Task: estimate the DD-r2SCANH result for HfZrSn2Se8 (space group P3m1).
Answer: calculated maximum gap around the Fermi energy 1.254 eV and calculated E_gap (HOMO-LUMO) 1.254 eV

Task: estimate the PBEsol result for Mg3Lu2ScN3O3 (space group C2/m, #12).
Answer: heat of formation -2.26 eV per atom

Task: estimate the r²SCAN result for the (001) surface of Y4PdNi (space group C2/c) (5.1 Å film).
Answer: average nearest-neighbor distance ⟨dNN⟩ 2.635 Å, slab thickness between the outermost nuclei 3.829 Å and minimum atomic pair distance r_min 2.615 Å

Task: estimate the r²SCAN result for the (110) surface of NaTaN2 (space group I-42d, #122) (15.0 Å thick).
Answer: calculated minimum direct energy gap 1.494 eV

Task: estimate the MS-PBEl result for P substituting for N (site 5 of 7) in Hf3Zr3TiN7 (space group I4mm) (7.14% P).
Answer: mean density of states in a window of roughly ±0.4 eV centred on EF 0.354 states/eV per atom

Q: What does PBEsol give for Fe3Ir (space group Fm-3m, #225)?
A: The magnetic moment per atom is 2.23 Bohr magnetons per atom.

Task: estimate the HSE06 result for Au incorporated on the Zn sublattice (AuZn) (site 2 of 2) in Zn3WN4 (space group Pmn21, #31) (site fraction 1/12).
Answer: energy of substitution 4.27 eV

Q: What does r²SCAN give for the (11-20) surface of CsYMnBr6 (space group P312, #149) (3.5 Å thick)?
A: The VBM depth below vacuum is 6.04 eV.